DFT results

a 6-atom platinum cluster on the bare (0001) face of β-Si₃N₄ (lowest form found, unreacted with the surface) was studied in PBEsol (remark: the same calculation in r2SCAN+rVV10 missed its lab check; the program warned about an electronic state; the surface is metastable, as it has a lower form; the flat form isn't level), where its per-atom atomisation energy of the adsorbed cluster into gas-phase atoms, leaving the clean slab equals 5.97 eV.
Within rev-vdW-DF2, 2-atom Pt nucleus on H-terminated Si(111) (1 H per top Si) (lowest form found, including any reaction with the surface) (remark: the same calculation in r2SCAN+rVV10 missed its lab check; it reacts with the surface, and a lower structure may well be missing; the program warned about an electronic state) is found to have a per-atom atomisation energy of the adsorbed cluster into gas-phase atoms, leaving the clean slab of 4.78 eV.
a 3-atom Mn cluster on the bare m-HfO₂(-111) surface (lowest form found, unreacted with the surface) was studied in r²SCAN+rVV10 (remark: this method missed its lab check), where its per-atom atomisation energy of the adsorbed cluster into gas-phase atoms, leaving the clean slab equals 1.94 eV.
Within PBEsol, Pt2 cluster on freestanding monolayer MoS₂ with one in 16 top S atoms missing (lowest form found, unreacted with the surface) (remark: the same calculation in r2SCAN+rVV10 missed its lab check; a much lower form may have been missed; the program warned about an electronic state; the flat form isn't level) is found to have a per-atom atomisation energy of the adsorbed cluster into gas-phase atoms, leaving the clean slab of 4.96 eV.